According to DFT-PBE, MnCoBiSb3 (No. 6) (remark: doubtful: the cell and its end members may not have kept one structure) has an energy of mixing from MnCoSb4 and MnCoBi4 in the P2/m structure of 5.296 meV/atom.